Simulation summary

hydroxylated monoclinic HfO2(-111), with 2.3 terminal OH, 2.3 bridging OH and 2.3 H2O per nm², reaction O-H* + Hf(NEtMe)4 → O-Hf(NEtMe)3* + HNEtMe (first ligand exchange), 1.31 nm² cell | r²SCAN+rVV10 (remark: other bonds change too) | equilibrium length of the product's newly created Hf-O bond 1.90 Å